Simulation summary

formula; space group; system; functional; remark; result
a-GaZnO (Ga:Zn = 1:2); -; "Zn atom (neighbours O at 1.81, 1.84 and 2.04 Å; nearest metal Zn at 2.79 Å; 2.12 Å from the defect) at an O vacancy (charge +2; the missing O was bonded to 1 Ga and 3 Zn; nearest metals Zn at 2.1 Å, Zn at 2.3 Å, Zn at 2.5 Å, Ga at 3.1 Å and Zn at 3.3 Å)"; LAK on r2SCAN geometries; "such values missed their lab check; a learned potential made the glass; includes a lasting rearrangement of the glass; the sign means little, as η is near 1"; "quadrupole coupling C_Q of ⁶⁷Zn 49.9 MHz; field-gradient asymmetry η 0.82"
PbTiO3 perovskite; -; (111) film at +2% biaxial strain, space group Cm, pseudocubic axes a ≤ b ≤ c; r2SCAN+rVV10; "not checked against measurements; the cell is polar, so this may be a frozen ferroelectric's response"; ionic polarization from formal charges 53.3 μC/cm²
HfZrO4; Pc; Mn on Hf's site, polar orthorhombic phase, Hf and Zr in alternate (001) planes, charge -2, spin 5/2, about C1 symmetry, nucleus: O with 2 Zr at 1.97 to 2.07 Å and 1 Mn at 2.21 Å, 2.21 Å from the atom with the most spin, mean of 2 alike; r2SCAN on HSE06 geometries; in a test radical the isotropic part was over 25% off the all-electron value; "isotropic ¹⁷O hyperfine coupling a -8.02 MHz; axial ¹⁷O hyperfine coupling b (A∥ = a + 2b) -1.14 MHz"
H2F3⁻-mediated Si–N bond breaking in the Si(NH2)2(OH)-N(SiH3)2 cluster model of silicon nitride in water; -; 3 further explicit waters, etchant at 1 mol/L, an alternative to the lowest path found, associative path; ωB97M-V/SMD//B3LYP-D4; "this method missed its lab check; the vibrations don't confirm a saddle; ωB97M-V's Si-N barriers are far below those from measured etch rates"; Gibbs energy barrier at 25 °C (largest rise from the reactants or any minimum reached first) 80.7 kJ/mol
reaction SiH2I2* → SiH2I* + I* on Si-terminated MnP-type RhSi(011) (axes b < a < c) precovered with 8.8 Cl per nm²; -; 1.58 nm² cell; RPBE//rev-vdW-DF2; a lower path may have been missed; reverse activation barrier from the separately adsorbed products 1.37 eV
Al-site Zn near the a-Al2O3/a-InGa3Zn2O8 interface; -; 2.0 Å into the amorphous Al2O3 from interface 2, at a site bonded to 4 O; r2SCAN; "one site in one model; involves a charge at which the stack's own anions bond to each other; not converged with the cell's size; the same calculation in HSE06 missed its lab check"; effective correlation energy U (charge 0) 0.26 eV
amorphous In-Ga-Zn-O (In:Ga:Zn = 1:4:1); -; "O atom (bonded to 1 In and 2 Ga; 3.38 Å from the defect) at interstitial H (charge -1; as a hydroxyl; nearest metals Ga at 2.4 Å, Ga at 2.4 Å, Ga at 2.5 Å, In at 2.6 Å and Ga at 2.8 Å)"; r2SCAN; "such values missed their lab check; a learned potential made the glass; metals trap two of the electrons, and in HSE06 such forms are almost never as stable as charge +1; includes a lasting rearrangement of the glass"; "quadrupole coupling C_Q of ¹⁷O 5.51 MHz; field-gradient asymmetry η 0.32"
gas-phase ligand-exchange reaction Rh(CH2CHCH2)(CO)2 + Ga(CH3)3 → Rh(CH3)(CO)2 + Ga(CH2CHCH2)(CH3)2; -; -; collision-limit rate theory on ωB97M-V//ωB97X-D3(BJ); "not checked against measurements; no saddle was found, and the real rate may be far lower"; "log10 of an upper bound on the reaction probability per collision (100 °C, high-pressure limit) -20.6; log10 of an upper bound on the reaction probability per collision (200 °C, high-pressure limit) -15.9; log10 of an upper bound on the reaction probability per collision (300 °C, high-pressure limit) -12.8; log10 of an upper bound on the reaction probability per collision (400 °C, high-pressure limit) -10.7"
Sn-doped InSb (F-43m, 4.5×10²⁰ cm⁻³, 3.12% of Sb sites substituted); -; periodic array of neutral dopants, at the undoped r2SCAN+rVV10 lattice, no spin-orbit coupling; r2SCAN; not checked against measurements; dopant scattering potential for holes (rms matrix element times cell volume, between states 0.48 Å⁻¹ apart and 0.25 eV from the band edge) 86 eV Å³
aqueous cleavage of the Si-H bond of SiH-H on an edge of a ten-atom cage cut from silicon and capped with H, as on a (100) face (a cluster model of silicon) by OH⁻ with N(CH3)4⁺; -; 3 further explicit waters, etchant at 1 mol/L, its parts already together, associative path; ωB97M-V/SMD//B3LYP-D4; "this method missed its lab check; the change with temperature is unreliable; B3LYP-D4 and ωB97M-V disagree, so the saddle may be misplaced"; "Gibbs energy barrier at 80 °C (largest rise from the reactants or any minimum reached first) 62.3 kJ/mol; log10 of the Eyring rate per bond in s⁻¹ (80 °C, 1 mol/L of preassociated etchant) 3.7"
h-BN; -; Al substitutional on B, net spin 1 μB at charge -1 and 0 μB at charge -2; DD-r2SCAN; "one charge is never the lowest (negative U); such values missed their lab check"; emission width at 0 K (hole capture at charge -2) 0.63 eV
a-SiO2-coated a-InGaZnO4 (model structure 2); -; "O vacancy with added N (charge +1; 1.6 Å into the amorphous SiO2 from the interface; nearest its centre are N at 0.0 Å, O at 1.5 Å and Si at 1.7 Å) in a stack"; PBEsol on HSE06 geometries; "atoms' shifts narrowly missed their lab check; one small model of the interface"; "initial-state O 1s binding-energy shift caused by the defect (one atom 1.5 Å from the defect's centre) 3.12 eV; initial-state Si 2p binding-energy shift caused by the defect (one atom 1.7 Å from the defect's centre) 1.18 eV; initial-state In 3d binding-energy shift caused by the defect (one atom 2.1 Å from the defect's centre) 0.37 eV; initial-state Si 2p binding-energy shift caused by the defect (one atom 2.5 Å from the defect's centre) 0.95 eV; initial-state O 1s binding-energy shift caused by the defect (one atom 2.6 Å from the defect's centre) 1.19 eV; initial-state O 1s binding-energy shift caused by the defect (one atom 2.7 Å from the defect's centre, the lower in value of 2 sorts there) 0.44 eV"
monoclinic HfO2; -; O vacancy neighboring a Ti substitutional on Hf, on the O site with 4 Hf neighbours at a mean 2.20 Å, net spin 1 μB at charge -1 and 2 μB at charge -2; r2SCAN; such values missed their lab check; "relaxation energy (charge -1, from the geometry of charge -2) 0.70 eV; Huang Rhys factor (charge -1, from the geometry of charge -2) 14; effective phonon energy (charge -1, along the -1/-2 configuration coordinate) 39 meV; effective phonon energy (charge -2, along the -1/-2 configuration coordinate) 36 meV"
the gas-phase dissociative ionization e⁻ + PH2(hmds) → PH2⁺ + hmds + 2 e⁻; -; hmds: bis(trimethylsilyl)amido; r2SCAN-D4//ωB97X-D3(BJ); not checked against measurements; thermochemical threshold energy at 0 K 13.21 eV
Zn2SnO4; P4122; interstitial Ag; r2SCAN; "the spin is unsure; a lower state may be missing; the guest may have taken a host atom's site"; "unpaired electrons (charge +4) 1; local moment on the Ag atom (charge +4, in its PAW sphere) 0.27 μB"
O-site N near the a-Al2O3/a-InGaZnO4 interface; -; 6.6 Å into the amorphous InGaZnO4 from interface 2; HSE06; "one site in one model; one charge is only metastable; the glass itself may hold the carrier; includes a wider rearrangement of the stack; an unsure charge correction; this method missed its lab check"; transition level above valence band of amorphous InGaZnO4 (+4/+3) 2.74 eV
tetragonal GeO2; -; Ru substitutional on Ge, net spin 2 μB at charge 0 and 1 μB at charge -1; r2SCAN; such values missed their lab check; emission width at 0 K (hole capture at charge -1) 0.55 eV
a-InGaO (In:Ga = 2:1); -; "O atom (bonded to 4 In; 3.43 Å from the defect) at an O vacancy (charge 0; the missing O was bonded to 4 In; nearest metals In at 1.8 Å, In at 1.9 Å, In at 2.4 Å, In at 2.5 Å and Ga at 3.5 Å)"; r2SCAN; "not checked against measurements; a learned potential made the glass; with the core hole its sign may differ"; "initial-state O 1s binding-energy shift (relative to its element's mean in the defect-free film) -0.18 eV; initial-state O 1s binding-energy shift (relative to the same atom without the defect) -0.16 eV"
bare Co(0001) surface; -; "surface Co atom (bonded to 9 Co, and to O of the adsorbate; 0.2 Å above the adsorbate-free surface's top heavy atom; one of 2 alike) beside intact adsorbed O3, coverage 1.19 per nm²"; PBEsol ΔSCF on r2SCAN+rVV10 geometries; "its calibration, in a metal, may not carry over; at best metastable, as a reacted form is lower; about the mean of a spin-split line"; core-level Co 2p3/2 binding energy (from the Fermi level, calibrated to one measured line) 778.41 eV
zero-bias junction of w-Al0.67Sc0.33N(0001) with Ti-terminated TiN(111) on both sides; -; 8 cation planes thick, ordered alloy with zigzag chains of the rarer cation, rock-salt TiN strained to fit the film, single domain, with Ga in place of all the outermost cations at its top interface, polarized toward the top interface; r2SCAN+rVV10; "the same calculation in HSE06 missed its lab check; the electrode is strained by up to 5.6%; an interface reacted"; "electron barrier (interface that the polarization points away from) 0.50 eV; electron barrier (interface that the polarization points toward) 0.61 eV; hole barrier (interface that the polarization points away from) 2.72 eV; hole barrier (interface that the polarization points toward) 2.61 eV"
Si(100)-(2×1), with one NH2 and one H on each dimer, and every NH2 on the same side of the row; -; "F atom (in CHF2; bonded to C; accepting an H bond from N; one of 2 alike) of reacted CF2 (turned into CHF2 (with H from the slab, on N)), coverage 0.85 per nm²"; PBEsol ΔSCF on r2SCAN+rVV10 geometries; "not checked against measurements; other products may be lower"; core-level F 1s binding-energy shift (relative to F bonded to C in gaseous CF2) -4.52 eV
reaction [Al(H2O)6]³⁺ + C9H6NO⁻ ⇌ [Al(C9H6NO)(H2O)4]²⁺ + 2 H2O in aqueous solution; -; ligand, in any protonation state: 8-hydroxyquinolinate; ωB97M-V/SMD//B3LYP-D4 with 12 explicit outer waters; "this method missed its lab check; the method's mean absolute error on like measurements is 2.5 log units"; "log10 of the binding constant at 25 °C 11.4; standard Gibbs energy of reaction at 25 °C -65.0 kJ/mol"
Ti transport along the Σ11 (113)/[1-10] symmetric tilt grain boundary in face-centred cubic Rh; -; -; RPBE; the same calculation in r2SCAN missed its lab check; "energy of the substitutional Ti above the most stable state of Ti there 0.00 eV; energy of the pair of substitutional Ti and a vacancy on Rh sites above the most stable state of Ti there 1.33 eV"
reaction Ir(C2H4)2(Cp)* → Ir(C2H4)(Cp)* + C2H4* on Ir(111) precovered with 3.7 NH per nm²; -; 1.61 nm² cell; r2SCAN+rVV10//rev-vdW-DF2; "the same calculation in rev-vdW-DF2 missed its lab check on clean surfaces' barriers; the layer has a lower arrangement that the search missed; the search may have missed a lower arrangement of the layer; a lower path, on which other bonds change too, may exist; DFT didn't follow the whole path; it binds differently on the clean surface; the clean surface's value is doubtful"; energy of the transition state less that on the clean surface, both relative to the gas 0.78 eV
initially bare tetragonal SrTiO3(001), TiO2-ended, after adsorbing 14.9 HCl per nm²; -; 1.21 nm² cell; r2SCAN+rVV10; "a rebuilt layer, which a real surface needn't reach; from a provisional projection"; "mean ICOHP of the intact back bonds to O before the modification (surface Ti bonded to 1 Cl of the added atoms) -4.60 eV; mean ICOHP of the intact back bonds to O after the modification (surface Ti bonded to 1 Cl of the added atoms) -4.81 eV"
extra O atom at an interstitial site near the amorphous ZrO2/amorphous Al2O3 interface; -; 0.9 Å into the amorphous Al2O3 from interface 1, bonded to 2 Al + 1 Zr at charge +2, bonded to 3 Al at charge -2; HISS; "one site in one model; the defect moves or rebonds away from this site; not converged with the cell's size; its depth differs with its charge; the same calculation in HSE06 missed its lab check"; transition level above valence band of amorphous ZrO2 (0/-2) 2.73 eV
aqueous-phase [Hf(C4H4O5)(H2O)5]2+; -; "dodecahedral, singlet, ligand bound by 1 alcohol O and 2 carboxyl O, protonated at carboxyl O; ligand, in any protonation state: L-malate"; B3LYP-D4/C-PCM with 12 explicit outer waters; -; "mean bond length from Hf to the ligand's alcohol O 2.047 Å; mean bond length from Hf to the ligand's carboxyl O 2.240 Å; mean bond length from Hf to water 2.249 Å; number of hydrogen bonds donated to the outer waters 9; number of hydrogen bonds accepted from the outer waters 3"
distorted, bare (100) slab of cubic TaN; -; O atom (bonded to C and Si, and to Ta of the surface) of intact adsorbed SiMe3(OMe), coverage 0.65 per nm²; r2SCAN ΔSCF on r2SCAN+rVV10 geometries; "its lab check passed, but had no case like this; the thin slab distorts; the surface is metastable, as it has a lower form; the slab is probably too thin, so it may be 0.4 eV off; at best metastable, as a reacted form is lower; the hole is probably overscreened in this small cell"; core-level O 1s binding energy (from the Fermi level, calibrated to one measured line) 534.20 eV
amorphous SiO2 with a surface OH density of 4.1 nm⁻²; -; band of the torsion of OH bonded to Si (one mode per cell) at the reacting site before the step O-H* + SiH3(NiPr2) → O-SiH3* + HNiPr2, 1.5 nm² cell; r2SCAN+rVV10; "not checked against measurements; one small patch, and a learned potential made the glass; less sure, as it couples to atoms that were held"; infrared intensity (per cell, field normal to the surface) 13 km/mol
TaN(001)/a-Al2O3/TaN(001) stack with 4.8 extra O atoms per nm²; -; "N atom (bonded to 4 Ta at 2.03 to 2.38 Å and 1 La at 2.51 Å; bonded to the added La; in the electrode's outer plane) at La on Ta's site (0.8 Å outside the electrode's outer plane) in a stack"; r2SCAN ΔSCF; "atoms' shifts narrowly missed their lab check; one small model of the interface; the stack has a lower, rebuilt form; includes a wider rearrangement of the stack; atoms move off their sites"; core-level N 1s binding-energy shift (relative to the same atom without the defect) -0.89 eV
monoclinic ZrO2; -; Si substitutional on Zr neighboring a Hf substitutional on Zr, charge -1, spin 1/2, about C1 symmetry, nucleus: O with 1 Si at 1.69 Å and 2 Zr at 2.15 Å, 1.69 Å from the atom with the most spin; r2SCAN on HSE06 geometries; in a test radical the isotropic part was over 25% off the all-electron value; "isotropic ¹⁷O hyperfine coupling a -32.2 MHz; axial ¹⁷O hyperfine coupling b (A∥ = a + 2b) -7.94 MHz"
decomposition of SiHCl3* to SiHCl2* + Cl* over silicon-terminated TaSi2(10-12) with preadsorbed iodine (6.5 atoms/nm²); -; 1.53 nm² cell; RPBE//rev-vdW-DF2; "the surface itself rearranges; an adsorbed state may be short-lived; the layer rearranges into a higher form than its reference, and a lower one may exist; the search may have missed a lower arrangement of the layer; the reactant is unbound in this method, so this means little"; activation barrier from the adsorbed reactant 3.85 eV